Simulation summary

Within r2SCAN+rVV10, MgGe2Se5 in P-1, No. 2 is found to have a formation enthalpy of -0.52 eV/atom.
Co6Pd3Se8 in R-3m, No. 166 was studied in r2SCAN meta-GGA, where its compression modulus equals 59 GPa.